zinc-blende HgSe [F-43m] by r2SCAN meta-GGA → formation energy -0.26 eV/atom; vs expt.: formation enthalpy -10.4 kcal/mol (298 K)
Sr6P3N [R-3] by r2SCAN meta-GGA → formation energy -1.11 eV/atom
rock-salt SnTe [Fm-3m] by DFT (PBEsol) → calculated density 6.60 g/cm³, signed distance to the hull of all other phases (positive above) -55 meV/atom, total DOS at the Fermi energy 0.01 per eV per atom; vs expt.: density 6.44 g/cm³ (rock salt, 300 K)
rhombohedral ZnAlAsSe [R3m] by a fit to the RPA's screening (on r2SCAN's bands) → range-separation parameter 1.20 Å⁻¹
cubic La12Co6Ag [Im-3] by r2SCAN+DMFT at 600 K with a fixed double counting, paramagnetic → DMFT gap in the paramagnetic phase 0.0 eV, m*/m_band (DMFT) 1.11, coefficient of the T-linear electronic heat capacity per formula unit in DMFT 53.8 mJ/(mol K²), largest DMFT instantaneous local moment m_inst along the spin quantisation axis 1.41 Bohr magnetons, maximum single-axis long-lived local moment of the paramagnetic phase from DMFT 0.13 Bohr magnetons
cubic Nd3Cu3Bi4(1 1 0) surface [I-43d] by r2SCAN meta-GGA → surface energy σ 0.97 J m-2
tetragonal ScNi2Si3 [I4/mmm] by r2SCAN meta-GGA → calculated density 4.87 g/cm³, signed distance to the hull of all other phases (positive above) 12 meV/atom, atomization energy per atom 5.23 eV/atom, total DOS at the Fermi energy 0.37 per eV per atom
orthorhombic BaYFe2O5 [Pmma] by UppASD on a fit to orders in HSE06 → AFM transition temperature T_N (as used in spin dynamics) 553 K, maximum spin-wave frequency at 300 K 15.2 THz, highest-energy magnon linewidth at 300 K 1.4 THz